Simulation summary

Crystal	Case	Functional	Remark	Result
Fm-3m NaCl(110) on Pmc21 ScAlN2(010) [wurtzite (10-10)], fit 2	-	r²SCAN+rVV10 with HSE06 band edges	-	valence band discontinuity ΔEv (positive if higher in NaCl) -3.56 eV; conduction band discontinuity ΔEc (positive if higher in NaCl) -1.09 eV
Fm-3m Pt(100) on P42/n Zr3Ge(100)	-	r²SCAN+rVV10	-	work of separation W_sep 5.53 J/m2; shortest nearest-neighbour distance across the interface 2.49 Å; contact potential difference (CPD) 2.27 eV
R-3 Mo3Te4(01-12) on P42/nmc ZrO2(100), fit 2	-	r²SCAN+rVV10 with HSE06 band edges	this method failed a lab check: a barrier's change between two metals on one substrate	Schottky barrier to the conduction band 2.52 eV; Schottky barrier to the valence band 3.17 eV
Pm-3m TmTl(110) on Fd-3m Gd2Ti2O7(110)	-	r²SCAN+rVV10	-	shortest nearest-neighbour distance across the interface 2.10 Å; potential step due to the interface dipole 1.06 eV
TiAl(110) on tetragonal GeO₂(100)	-	r²SCAN+rVV10 with HSE06 band edges	this method failed a lab check: a barrier's change between two metals on one substrate	Schottky barrier to the conduction band -0.223 eV; Schottky barrier to the valence band 3.97 eV
Ru(0001)/Bi₂MgO₆(101)	-	r²SCAN+rVV10	-	shortest nearest-neighbour distance across the interface 1.99 Å; potential step due to the interface dipole -1.69 eV
TmAu(110)/MgSb₂O₆(001)	-	r²SCAN+rVV10	this method failed a lab check: work of separation	work of separation W_sep 4.82 J/m2
MgSe(100)/RbTmS₂(10-11)	-	r²SCAN+rVV10	-	work of separation W_sep 0.353 J/m2; shortest nearest-neighbour distance across the interface 2.53 Å; potential step due to the interface dipole 1.66 eV
Fm-3m BaF2(110) on P21/c LaTaO4(001)	-	r²SCAN+rVV10 with HSE06 band edges	-	valence band discontinuity ΔEv (positive if higher in BaF₂) -3.21 eV; conduction band discontinuity ΔEc (positive if higher in BaF₂) 0.631 eV
Pm-3m BaSnO3(110) on F-43m ZnSe(110)	-	r²SCAN+rVV10 with HSE06 band edges	-	valence band discontinuity ΔEv (positive if higher in BaSnO₃) -2.69 eV; conduction band discontinuity ΔEc (positive if higher in BaSnO₃) -2.44 eV
cubic antiperovskite Mg₃PN	(1 1 0) facet	DFT-r2SCAN	-	ionisation energy 3.18 eV
SrSnO₃(010)/tetragonal BaTiO₃(100)	-	r²SCAN+rVV10	-	work of separation W_sep 3.00 J/m2; shortest nearest-neighbour distance across the interface 1.93 Å; potential step due to the interface dipole -2.69 eV
Cu(100)–1L ZrS₂ interface	-	r²SCAN+rVV10 with HSE06 band edges	this method failed a lab check: a barrier's change between two contacts, against spectra	Schottky barrier to the conduction band 0.355 eV; Schottky barrier to the valence band 1.63 eV
Cu₃Au(111)/Cu(111)	-	r²SCAN+rVV10	-	work of separation W_sep 3.05 J/m2; shortest nearest-neighbour distance across the interface 2.35 Å; contact potential difference (CPD) 0.0569 eV
CaMoO₄(001)/cubic ZnS(100)	-	r²SCAN+rVV10	-	work of separation W_sep 0.796 J/m2; shortest nearest-neighbour distance across the interface 2.15 Å; potential step due to the interface dipole -0.596 eV
CaS(100)/TbN(100)	-	r²SCAN+rVV10	-	work of separation W_sep 0.535 J/m2; shortest nearest-neighbour distance across the interface 2.70 Å; potential step due to the interface dipole -0.115 eV